r2SCAN+rVV10//rev-vdW-DF2 predicts that the reaction CH3C(C)CHC(CH3)CO* → CH3C(C)CHCCH3* + CO* on Ru(0001) (remark: not checked against measurements) has a ΔE_rxn (species adsorbed separately) of -0.23 eV.